Crystal  Symmetry  Case  Functional  Remark  Result
monoclinic ordered Ge$_{0.625}$Si$_{0.375}$  Pm  -  r²SCAN+rVV10  -  theoretical largest gap near E$_{F}$ 0.428 eV; theoretical E$_{gap}$ (HOMO-LUMO) 0.428 eV
rhombohedral Pt$_{3}$TeSe$_{5}$  R3  two-dimensional (2D) nanosheet, 2L  HSE06+D3(BJ)  -  theoretical minimum direct band gap 0.883 eV
trigonal NiCu$_{2}$ (0001) surface  P$\bar{3}$m1  d$_{slab}$ = 12.2 Å  MS-B86bl  doubtful  WF 4.79 eV
PtCoGe  P3m1  (11-20) surface, 4.0 Å film  PBEsol+DMFT  -  max. long-lived d moment (PM state) 1.656 μB; instantaneous d-shell moment (maximum over sites) 1.876 μB